Calculated properties

rev-vdW-DF2 run on Al(CH₃)₃I* ⟶ Al(CH₃)₃* + I* at the Al-terminated (110) facet of γ-phase TiAl (remark: this method puts whole depositions too far uphill) finished: ΔE of reaction with adsorbates at infinite separation = -0.34 eV
LAK on r2SCAN geometries run on amorphous InGaZnO₄ quenched at 3 K/ps, O atom (bonded to 1 In, 1 Ga and 1 Zn; 3.97 Å from the defect) at interstitial H (charge +1; as a hydroxyl; nearest metals Zn at 2.3 Å, Ga at 2.4 Å, Zn at 2.4 Å, In at 2.6 Å and Zn at 2.7 Å) (remark: such values missed their lab check; a learned potential made the glass) finished: NQCC C_Q for ¹⁷O = 3.16 MHz
transition-state theory on HSE06-D3(BJ)//r2SCAN+rVV10 run on a-SiO₂ with a surface OH coverage of 4.1 per nm², reaction [C5H13O2Si]* + Mo(PhEt)2 → [C5H13O2Si]Mo(PhEt)* + PhEt (Mo(PhEt)2 = bis(ethylbenzene)molybdenum) at a full inhibitor layer of trimethoxy(propyl)silane (bound by Si(nPr)(OMe)3 + H* → SiC5H13O2* + CH4O; 2.8 per nm²), supercell area 1.45 nm², p_gas = 10 Pa (remark: not checked against measurements; from a constrained structure, not a true saddle; one patch of a glass that a learned potential made; the slab has a lower form; with estimated vibrations) finished: log10 of the net turnover frequency in s⁻¹ at 150 °C, neglecting competing reactions = -32.5, log10 of the net turnover frequency in s⁻¹ at 250 °C, neglecting competing reactions = -26.6, log10 of the net turnover frequency in s⁻¹ at 350 °C, neglecting competing reactions = -22.6
PBE0-D3(BJ) run on gaseous SeCl(NCO) finished: d(Se-Cl), centre to ligand = 2.158 Å, d(Se-N), centre to ligand = 1.815 Å, q(Se) of the central atom, IAO = 0.52 e, Bader charge of the central Se atom = 0.81 e